Computed values

[GGA-PBEsol] BiSbSTe2 (Pm, No. 6) (remark: doubtful: the gap is so narrow that the bands may be inverted): hole mass (harmonic mean over directions) = 0.105 m_e
[CHGNet 0.3.0 (machine-learned potential)] ilmenite NiTiO3 (R-3): elastic constant C44 = 55.67 GPa, Poisson's ratio (Hill average) = 0.332, longitudinal speed of sound in a polycrystal = 6.687 km/s, transverse speed of sound in a polycrystal = 3.352 km/s, elastic Debye temperature = 513.1 K
[r²SCAN] HfTiS2Se2 (P2/m), sheet, 1 layer: density of states within about 0.2 eV of the Fermi level = 0.069 states/eV per atom
[r²SCAN+D3(BJ)] ordered GaSe0.25S0.75 (Cm, No. 8), 2D slab, 2 layers (remark: doubtful): ionization energy = 6.11 eV
[PBE+U] Ti2N2O (Cmc2_1, No. 36): mean electron mass = 0.94 m_e
[BLYP] ZrWN2 (11-20) surface (P-6m2, No. 187), 5.5 Å film (remark: doubtful: it includes the strain energy of another functional's geometry): surface energy = 0.33 J/m2
[GGA-PBEsol] Na2MoO4 (disodium molybdate) (Fd-3m, No. 227), neutral missing Mo atom, 28-atom cell, from the pure elements: defect formation energy = 16.96 eV
[GGA-PBEsol] CaV2O6 (calcium metavanadate) (C2/m, No. 12), (010) slab, 5.5 Å film: ionization energy = 7.44 eV
[GGA-PBEsol] Rb4GaVF12 (P-3m1, No. 164), neutral vanadium self-interstitial, 36-atom cell: largest shift of a host atom = 3.007 Å
[PET-OMat-S+D3(BJ) (machine-learned potential)] ordered Al0.25In0.75Se (P1, No. 1): volume = 25.6 Å³/atom
[GGA-PBE] Co3Ni3P4 (Pmm2), neutral P-on-Co antisite (site 2 of 2), 30-atom cell, from the pure elements: defect formation energy = 2.71 eV
[GGA-PBE] YSc (P-6m2), (11-20) surface, 3.4 Å film: calculated band gap = 0.00 eV
[GGA-PBEsol] Ta2NbWC4 (P3m1, No. 156), neutral missing W atom, 32-atom cell: mean outward shift of the defect site's first shell of neighbours = 0.026 Å, largest shift of a host atom = 0.152 Å
[WC] bcc chromium metal (111) surface, 5.7 Å film (remark: doubtful): work function = 4.05 eV; vs measured: Cr (Im-3m): work function = 4.4 eV (photoelectric)
[LDA+U] TiGeO4 (010) surface (Cmmm, No. 65), 12.9 Å film: electron affinity = 6.33 eV
[rSCAN] ScGaAl2O6 (R3, No. 146), neutral missing O atom (site 2 of 2), 40-atom cell, from the pure elements (remark: doubtful: it includes the strain energy of another functional's geometry): defect formation energy = 6.25 eV